With r2SCAN, we obtain for Co5Ga6 in #71 (-2% [100] uniaxial strain) an energy relative to the unstrained structure of 4.035 meV per atom and a σ (uniaxial, tension positive) of -5.165 GPa.
With PBEsol+DMFT, we obtain for NiCuCl6 in R-3 a max. long-lived d moment (PM state) of 0.106 Bohr magnetons, a maximum short-time (τ = 0) d-shell moment of 1.255 Bohr magnetons and a m*/m_band of 1.034.
Calculations on alpha-quartz germania in #152 (-3% [0001] uniaxial strain) with r2SCAN yield an average electron effective mass of 0.41 m_0.
Calculations on InGeP in #156 with HSE06 (remark: doubtful: it includes the strain energy of another functional's geometry) yield an E_f of -0.18 eV atom⁻¹.
With MACE-MPA-0 (machine-learned potential), we obtain for V2GaC in #194 an atomic volume of 12.0 Å³/atom.
With SevenNet-l3i5 (machine-learned potential), we obtain for CrRh6Ru in P4/mmm an E_f of -0.05 eV atom⁻¹.
Calculations on Ca5PdAg4 in #123 with PET-OMAD-S (machine-learned potential) (remark: without LO-TO splitting) yield a highest Γ-point phonon frequency of 217 cm-1.
Calculations on TiNi4Cu5 in #123 (lattice parameters set to TiNi4Al5 values) with PBEsol yield an electronic DOS in a window of about ±0.2 eV centered on the Fermi energy of 1.396 states/eV per atom and a maximum atom-resolved spin moment of 0.048 Bohr magnetons.
With SCAN, we obtain for hafnium tetrachloride in #13 (+1% isotropic strain within the (001) plane) an average electron effective mass of 2.65 m_0.
Calculations on Zr2PdMn3Al2 in #156 (-1.6% isotropic strain within the (10-10) plane) with PBEsol yield a lattice parameter c of 8.030 angstrom, a calculated density of 6.703 g cm⁻³, an average nearest-neighbour interatomic distance of 2.538 angstrom, a minimum first-shell distance around Pd of 2.548 angstrom, a distance from palladium to the furthest atom in its first coordination sphere of 2.901 angstrom and a lattice strain perpendicular to the (10-10) planes of 1.496 %.
Calculations on tetragonal silicon disulfide (at a pressure of 1.5 GPa) with MS1 yield a computed minimum direct band gap of 3.840 eV.
With LDA, we obtain for HfSn2S6 in P-31m a computed band gap of 0.44 eV.
Calculations on PdHF6 in #12 with r²SCAN+D3(BJ) (remark: doubtful) yield a cell parameter a of 4.947 angstrom and a cell length b of 8.194 angstrom.
Calculations on chromium monosulfide in #194 with PBEsol (remark: not the ground state) yield an electronic DOS in a window of about ±0.2 eV centered on the Fermi energy of 0.731 states/eV per atom, a ⟨vF⟩ of 3.170 10⁵ m/s, a spin polarization around the Fermi energy of -0.66 % and a maximum atom-resolved spin moment of 2.290 Bohr magnetons. When CrS (monoclinic, C2/c) is measured, the ordered moment is 3.4 μB (for Cr, neutron diffraction).
With HSE06, we obtain for Li2Tl2SiS6 in #9 an E_f of -0.74 eV atom⁻¹.
Calculations on zinc aluminate spinel (+3% shear deformation between [001] and [110]) with MACE-MPA-0 (machine-learned potential) yield an energy relative to the unstrained structure of 3.625 meV per atom and a shearing stress of 3.968 GPa.